Simulation summary

CrVHfN3 (P3m1) by SevenNet-0 (machine-learned potential) -> lowest optical phonon at the zone centre (negative if imaginary) 77.15 cm⁻¹
rhombohedral Zr3PO (R-3, #148) by SevenNet-0 (machine-learned potential) -> lowest optical phonon at the zone centre (negative if imaginary) 100.5 cm⁻¹
trigonal TaMoFe4 (P-3m1, #164) by MACE-MPA-0 (machine-learned potential) -> lowest optical phonon at the zone centre (negative if imaginary) 80.97 cm⁻¹
tetragonal Pd4Co4Si3Ge (I4mm, #107) by GGA-PBEsol -> lowest optical phonon at the zone centre (negative if imaginary) 71.15 cm⁻¹
orthorhombic CuPtNi2Al2 (Amm2, #38) by HSE -> lowest optical phonon at the zone centre (negative if imaginary) 110.1 cm⁻¹
tetragonal TaV2Ti2Si10 (I4/mmm, #139) by MACE-MPA-0 (machine-learned potential) -> lowest optical phonon at the zone centre (negative if imaginary) 72.58 cm⁻¹
TiPt2Al (P4/mmm), -1% biaxial strain in the (001) plane by GGA-PBEsol -> lowest optical phonon at the zone centre (negative if imaginary) 79.40 cm⁻¹
AuCuSb (F-43m) by GGA-PBEsol -> lowest optical phonon at the zone centre (negative if imaginary) 100.6 cm⁻¹
cubic CoPd7 (Fm-3m, #225) by PET-OMat-S (machine-learned potential) -> lowest optical phonon at the zone centre (negative if imaginary) 66.09 cm⁻¹
cubic ordered Cs0.75Rb0.25Br (Im-3m, #229) by PET-MAD-S 1.6 (machine-learned potential) -> lowest optical phonon at the zone centre (negative if imaginary) 33.12 cm⁻¹
orthorhombic PdAgCuO4 (Imma, #74) by MACE-MPA-0 (machine-learned potential) -> lowest optical phonon at the zone centre (negative if imaginary) 57.16 cm⁻¹
monoclinic TaWO5 (C2/c, #15) by MACE-MPA-0 (machine-learned potential) -> lowest optical phonon at the zone centre (negative if imaginary) -32.79 cm⁻¹
trigonal Mg2HgZnS4 (P3m1, #156) by GGA-PBEsol -> lowest optical phonon at the zone centre (negative if imaginary) 29.45 cm⁻¹
trigonal AgScSe2 (P3m1, #156) by GGA-PBEsol -> lowest optical phonon at the zone centre (negative if imaginary) 58.95 cm⁻¹
rhombohedral Pt3Zn4 (R-3m, #166) by GGA-PBEsol -> lowest optical phonon at the zone centre (negative if imaginary) 58.24 cm⁻¹
VInO3 (P63/mmc) by MACE-MPA-0 (machine-learned potential) -> lowest optical phonon at the zone centre (negative if imaginary) -156.0 cm⁻¹
tetragonal CsNaVF2Br4 (I-4m2, #119) by SevenNet-0 (machine-learned potential) -> lowest optical phonon at the zone centre (negative if imaginary) -73.83 cm⁻¹
monoclinic Y3Ag4Al2 (C2/m, #12) by HSE -> lowest optical phonon at the zone centre (negative if imaginary) 40.87 cm⁻¹
orthorhombic LuZn2Ga (Cmcm, #63) by PET-OMat-S (machine-learned potential) -> lowest optical phonon at the zone centre (negative if imaginary) 43.91 cm⁻¹
hexagonal-diamond Ge (P63/mmc) by PET-MAD-S 1.6 (machine-learned potential) -> lowest optical phonon at the zone centre (negative if imaginary) 60.75 cm⁻¹
AuAs3O6 (P2/m) by r²SCAN -> lowest optical phonon at the zone centre (negative if imaginary) -210.7 cm⁻¹
ZrPdSn (Pnma) by PET-OMAD-S (machine-learned potential) -> lowest optical phonon at the zone centre (negative if imaginary) 58.73 cm⁻¹
LiGaGeO4 (I-4) by GGA-PBEsol -> lowest optical phonon at the zone centre (negative if imaginary) 201.4 cm⁻¹
rock-salt YN, -0.8% (110) biaxial strain by r²SCAN -> lowest optical phonon at the zone centre (negative if imaginary) 200.2 cm⁻¹